one-shot HSE06 on r²SCAN+rVV10 orbitals and geometries predicts that a free-standing ZrO2 slab (parent phase: polar orthorhombic Pca21, orientation: (010), cation layers: 2) (polar axis [001], no adsorbates) (remark: not checked against measurements; the film left that phase as it relaxed, and what it became depends on the search; the k-mesh can miss a band edge) has an ionisation energy (mean of both faces) of 8.23 eV, an electron affinity (mean of both faces) of 2.59 eV and a theoretical band gap (counting any surface states) of 5.6 eV.

r²SCAN + Boltzmann transport predicts that Nb2SnC MAX phase [P63/mmc] (remark: this method missed its lab check) has an electron mean free path at 295 K, as ρλ over the phonon-limited resistivity (along a) of 6.95 nm, an electron mean free path at 295 K, as ρλ over the phonon-limited resistivity (along c) of 5.97 nm, a current-weighted electron mean free path at 295 K (along a) of 7.33 nm and a current-weighted electron mean free path at 295 K (along c) of 6.51 nm.

PBE0-D3(BJ)//ωB97X-D3(BJ) predicts that the reaction GeCl2(NH2)2(g) → GeCl2(NH2)(g) + NH2(g) (remark: not checked against measurements) has a bond dissociation energy at 0 K of 3.47 eV.

PBEsol on HSE06 geometries gives the point defect N_O in hexagonal GeO2 (charge 0, spin 1/2, about C1 symmetry, nucleus: O with 2 Ge at 1.74 Å, 2.85 Å from the atom with the most spin) an isotropic ¹⁷O hyperfine coupling a of -3.15 MHz, an axial ¹⁷O hyperfine coupling b (A∥ = a + 2b) of -1.23 MHz, a quadrupole coupling eQVzz/h of ¹⁷O of -7.34 MHz and a net spin on the atom (in its Voronoi cell) of 0.005 electrons.

HSE06 on r²SCAN+rVV10 geometries gives an SnS-type monolayer of GeSe (at +4% biaxial strain, in a form with no polar shift, on the polar form's lattice) (remark: not checked against measurements) an energy relative to the polar form of 702.68 meV per 4-atom cell.

harmonic transition-state theory on RPBE//rev-vdW-DF2 gives AlH(CH3)2* + CoCl2* -> AlH(CH3)2Cl* + CoCl* on Al/Co-terminated CoAl (110) (remark: the program warned about an electronic state; close to its periodic image, so may depend on the cell's size; only an estimate, as no saddle converged; further bonds break past the saddle) a log10 of the forward rate constant in s⁻¹ (200 °C, per site at unit coverages) of 8.9, a log10 of the forward rate constant in s⁻¹ (300 °C, per site at unit coverages) of 9.4, a log10 of the forward rate constant in s⁻¹ (400 °C, per site at unit coverages) of 9.7 and a log10 of the backward rate constant in s⁻¹ (300 °C, per site at unit coverages) of 6.4.

r²SCAN+rVV10 gives an S atom (in F3S; bonded to 3 F, and to O of the surface) of reacted SF6 (split into F3S (on O) and 3 × F (on Mo)) on p(2×1)-O/Mo(110) (0.5 ML, threefold hollow) (surface concentration Γ = 0.89 nm⁻²) (remark: other products may be lower) a shortest bond length S-F of 1.55 Å, a longest bond length S-F of 1.63 Å, a bond length S-O (to the surface) of 1.90 Å and a height above the adsorbate-free surface's top heavy atom of 2.0 Å.

PBEsol ΔSCF on r²SCAN+rVV10 geometries gives a Si atom (in C2H7OSi; bonded to O and 2 C, and to O of the surface) of the adsorbed product of the step O-SiMe2(NMe2)* + H2O → O-SiMe2(OH)* + HNMe2 (earlier: SiMe2(NMe2)2 binds at O-H and loses NMe2 as HNMe2) on amorphous SiO2 with a surface OH density of 4.1 nm⁻² (surface concentration Γ = 0.69 nm⁻²) (remark: not checked against measurements; one small patch, and a learned potential made the glass; the surface is metastable, as it has a lower form; the product may have lower forms) a core-level Si 2p3/2 binding-energy shift (relative to Si bonded to 2 N and 2 C in gaseous SiMe2(NMe2)2) of 1.40 eV.